## SrTiSiO₅ (C2/c), aluminum-for-titanium substitution (AlTi)
r²SCAN with HSE06 band edges results
ε(+/0) − Ev: 0.97 eV
donor ionization energy (+/0): 3.55 eV
acceptor ionization energy (0/−): 1.14 eV
Ec − ε(0/−): 3.38 eV

## SrSnO3 (Cmcm), O vacancy, site 4c at 0 0.93 0.25
DD-RSH-CAM results
remark: further charges may be stable
ε(2+/+) − Ev: 3.91 eV
Ec − ε(2+/+): 1.56 eV
ε(+/0) − Ev: 3.99 eV
donor ionization energy (+/0): 1.48 eV
ε(0/2−) − Ev: 5.13 eV
Ec − ε(0/2−): 0.34 eV

## Rb2CuTaSe4 (Fddd), Cu vacancy
r²SCAN+rVV10 with HSE06 band edges results
remark: further charges may be stable
acceptor ionization energy (0/−): 0.65 eV
Ec − ε(0/−): 2.26 eV

## corundum (Al₂O₃), complex of a zirconium-for-aluminum substitution and a chlorine-for-oxygen substitution (ZrAl–ClO)
DFT-r2SCAN results
remark: Cl_O–Zr_Al(-1) has rearranged away from the named sites; the host may rearrange around Cl_O–Zr_Al(-1)
acceptor ionization energy (0/−): 6.64 eV